Simulation summary

| compound | space group | case | theory | result |
|---|---|---|---|---|
| InScZnO₄ | R3m | - | LDA | lattice parameter a 3.361 angstrom; unit cell dimension c 26.04 angstrom |
| Hf2ZrSe3Te3 | P3m1 | Ta substituting for Hf (site 2 of 2), 1 in 8 | PBE+D3(BJ) | lattice parameter a 3.770 angstrom; unit cell dimension c 19.12 angstrom; average of the 6 shortest interatomic distances from the doping site 2.722 angstrom; change in average atomic volume -1.465 % |
| HfMoN2 | P-6m2 | Nb substituting for Hf, 1 in 9 | r2SCAN | lattice parameter a 2.944 angstrom; unit cell dimension c 5.781 angstrom; average of the 6 shortest interatomic distances from the doping site 2.294 angstrom; change in average atomic volume -0.482 % |
| HfTiO₄ | I4₁md | substitutional niobium impurity at the titanium site, 1 in 6 | r2SCAN | lattice parameter a 6.687 angstrom; unit cell dimension c 6.204 angstrom; average of the 6 shortest interatomic distances from the doping site 2.005 angstrom; change in average atomic volume 1.171 % |